Simulation summary

formula & space group & functional & remark & ΔE$_{f}$ [eV atom⁻¹] \\
\hline
Cu$_{2}$MnNi$_{5}$ & I4/mmm & MACE-MPA-0 (machine-learned potential) & - & 0.0 \\
Ba$_{4}$LiMg$_{3}$ & P4/mmm & HSE06 & - & 0.0 \\
CsSeTl & P4/nmm & optB88-vdW & - & -1.0 \\
FIO$_{2}$ & Cc & SevenNet-0+D3(BJ) (machine-learned potential) & - & -0.8 \\
NbS$_{2}$Se$_{2}$V & P$\bar{3}$m1 & rMS-RPBEl & doubtful: it includes the strain energy of another functional's geometry & -0.8 \\
B$_{3}$In$_{2}$P$_{2}$Sb$_{3}$ & R3m & PBEsol & - & 0.3 \\
MgCu3S3Te & P3m1 & LDA & doubtful: it includes the strain energy of another functional's geometry & -0.4 \\
Pd2VMo2Se10 & P-3m1 & rVV10 & - & -0.3 \\
AlBa$_{2}$O$_{4}$ & I4/mmm & HSE06 & - & -2.5 \\
BeCd$_{3}$Se$_{3}$Te & R3m & HSE06 & - & -0.7 \\
InS$_{3}$Sc & P2/m & HSE06 & - & -1.1 \\
AsCaZn & C2/m & PBEsol & - & -0.8 \\
CaFeIrGe2 & I-4m2 & SevenNet-l3i5 (machine-learned potential) & - & -0.5 \\
ordered Y$_{2}$In$_{0.5}$Ga$_{0.5}$N & P$\bar{6}$m2 & HSE06 & - & -1.1 \\
CoRu2Pd & P4/mmm & WC & doubtful: it includes the strain energy of another functional's geometry & 0.2 \\
Ag$_{2}$Au$_{3}$Co$_{3}$ & Pm & r2SCAN & - & 0.2 \\